DFT results

* Ge(111) whose top-layer Ge atoms each carry one Br, etch step (*Ge)3GeBr + HCl(g) → (*Ge)2GeBrCl + *GeH (HCl breaking the Ge-Ge back bond), 1.25 nm² supercell: RPBE//r2SCAN+rVV10 (remark: not checked against measurements) adsorption energy before reaction (negative if bound) 0.04 eV, reaction energy (from the separated reactants to the product) 2.59 eV